Relaxed structures from a DFT study of the reaction AlH(CH3)2* → Al(CH3)2* + H* on Al-terminated RuAl(100) precovered with 6.5 CH3 per nm²

They can include metastable forms and reference structures, such as a clean host or a free molecule. Learned potentials proposed many of the starting structures, and made any amorphous part.

A slab (Al48C7H21Ru36), relaxed in rev-vdW-DF2 with the first 48 atoms held:
112
Lattice="10.7907 0 0 -4.1503 9.9606 0 0 0 25" pbc="T T F"
Al 0 0 6
Al 4.15 0.83 6
Al 8.3 1.66 6
Al 1.66 2.49 6
Al 5.81 3.32 6
Al -0.83 4.15 6
Al 3.32 4.98 6
Al 7.471 5.81 6
Al 0.83 6.64 6
Al 4.98 7.471 6
Al -1.66 8.3 6
Al 2.49 9.131 6
Ru 2.075 0.415 7.496
Ru 6.225 1.245 7.496
Ru -0.415 2.075 7.496
Ru 3.735 2.905 7.496
Ru 7.886 3.735 7.496
Ru 1.245 4.565 7.496
Ru 5.395 5.395 7.496
Ru -1.245 6.225 7.496
Ru 2.905 7.056 7.496
Ru 7.055 7.886 7.496
Ru 0.415 8.716 7.496
Ru 4.565 9.546 7.496
Al 0 0 8.993
Al 4.15 0.83 8.993
Al 8.3 1.66 8.993
Al 1.66 2.49 8.993
Al 5.81 3.32 8.993
Al -0.83 4.15 8.993
Al 3.32 4.98 8.993
Al 7.471 5.81 8.993
Al 0.83 6.64 8.993
Al 4.98 7.471 8.993
Al -1.66 8.3 8.993
Al 2.49 9.131 8.993
Ru 2.075 0.415 10.489
Ru 6.225 1.245 10.489
Ru -0.415 2.075 10.489
Ru 3.735 2.905 10.489
Ru 7.886 3.735 10.489
Ru 1.245 4.565 10.489
Ru 5.395 5.395 10.489
Ru -1.245 6.225 10.489
Ru 2.905 7.056 10.489
Ru 7.055 7.886 10.489
Ru 0.415 8.716 10.489
Ru 4.565 9.546 10.489
Al 4.134 0.819 11.974
Al 8.314 1.689 11.965
Al 1.664 2.502 11.994
Al 5.815 3.313 11.958
Al -0.812 4.163 12.025
Al 3.304 4.975 11.995
Al 7.493 5.836 11.996
Al 0.811 6.607 12.014
Al 4.983 7.475 11.962
Al -1.653 8.293 12.003
Al 2.478 9.113 11.961
Al 6.632 9.959 11.98
Ru 2.008 0.414 13.522
Ru 6.228 1.235 13.492
Ru -0.36 2.072 13.532
Ru 3.715 2.923 13.506
Ru 7.902 3.795 13.513
Ru 5.414 5.399 13.46
Ru 2.877 7.009 13.519
Ru 7.098 7.912 13.533
Ru 0.403 8.669 13.515
Ru 4.561 9.561 13.463
Ru 1.253 4.544 13.591
Ru -1.255 6.228 13.596
Al 4.12 0.819 14.723
Al 8.322 1.695 14.726
Al 5.813 3.329 14.733
Al 4.983 7.471 14.707
Al 2.493 9.1 14.749
Al 1.698 2.483 15.106
Al -0.837 4.123 15.099
Al 3.377 4.981 15.071
Al 7.447 5.863 15.096
Al 0.819 6.593 15.108
Al -1.638 8.342 15.093
Al 6.564 9.932 15.082
C -1.127 3.744 17.044
C 3.889 5.04 17.011
C -1.409 8.826 17.023
C 6.058 9.748 17.023
C 1.898 2.4 17.095
C 7.278 5.958 17.084
C 0.929 6.585 17.102
H 5.34 8.913 17.134
H 8.586 3.604 17.234
H 4.709 4.327 17.212
H -1.863 9.806 17.214
H -0.615 2.816 17.334
H 4.278 6.036 17.289
H -0.335 8.914 17.257
H 9.684 0.686 17.395
H 2.946 2.202 17.381
H 6.665 6.821 17.392
H 6.812 5.059 17.517
H 1.313 5.623 17.463
H 1.608 7.369 17.483
H 1.277 1.618 17.554
H 1.609 3.35 17.566
H -2.529 6.072 17.562
H -0.051 6.739 17.572
H -0.782 4.532 17.729
H 3.089 4.799 17.721
H -1.843 8.118 17.745
H -3.904 9.543 17.716
